## C20H32Ag2N6O6P2 (No. 2)
r2SCAN + spin-orbit coupling results
VB spin splitting: 0.00 meV
spin-splitting parameter α of the valence band: 0.00 eV Å
magnitude of the conduction-band spin splitting: 0.00 meV
conduction band spin splitting parameter αc: 0.00 eV Å

## ordered Ba0.5Sr0.5Cu2 (No. 71)
DFT (r2SCAN) results
interband contribution to ε2 at 0.5 eV: 45
interband contribution to ε2 at 0.75 eV: 37
interband contribution to ε2 at 1 eV: 19
interband contribution to ε2 at 1.25 eV: 18
interband contribution to ε2 at 1.5 eV: 16
interband contribution to ε2 at 2 eV: 12

## Mg2NbGa4 (I4/mmm)
DFT (r2SCAN) results
distance between the nearest magnesium and gallium atoms: 2.82 Å
distance between the nearest niobium and gallium atoms: 2.82 Å

## Pd5Pt (No. 12)
DFT (r2SCAN) results
remark: metallic, and in good metals electrons carry most of the heat
bulk modulus divided by modulus of rigidity: 3.22
speed of sound (longitudinal): 4.57 km/s
vt: 2.14 km/s
mean acoustic wave velocity: 2.41 km/s
ΘD: 291 K
κ_min: 0.81 W m-1 K-1

## C12H12B2N4 (No. 14)
r2SCAN+rVV10 shifted to the HSE06 gap results
refractive index n (λ → ∞): 1.89
high-frequency relative permittivity: 3.59
refractive index at 589 nm: 1.98
zero-frequency electronic birefringence Δn(0): 0.533
birefringence at 589 nm: 0.649
V-number: 14

## Cs2NdTbTe4 (No. 164)
r2SCAN+rVV10 results
cell volume per atom: 39.9 A^3/atom

## BaAlSn3 (No. 107)
DFT (r2SCAN) results
C_abs/V of a small sphere in water (400–700 nm): 11 μm²/μm³
C_abs/V of a small sphere in water (700–1350 nm): 4.4 μm²/μm³

## Cs2CoSiO4 (No. 36)
r2SCAN+U results
energy separation to the next valence band of the same spin: 0.00 eV

## BiAl2Te4 (No. 87)
r2SCAN+rVV10 results
formation energy relative to the convex hull: 85 meV per atom
atomisation energy per atom: 3.25 eV per atom
mass per unit volume: 5.55 g cm⁻³
formation energy E_f calculated with spin–orbit coupling (SOC): -0.363 eV per atom

## TaCrGe (No. 189)
DFT (r2SCAN) results
bulk modulus K: 156 GPa

## La2NiCu3As4 (No. 115)
DFT (r2SCAN) results
C_abs/V of a small sphere in water (400–700 nm): 16 μm²/μm³
C_abs/V of a small sphere in water (700–1350 nm): 5.8 μm²/μm³

## RbTlPdCl4 (No. 47)
r2SCAN+rVV10 results
distance between the nearest palladium and chlorine atoms: 2.32 Å
distance between the nearest thallium and chlorine atoms: 3.27 Å
distance between the nearest rubidium and chlorine atoms: 3.31 Å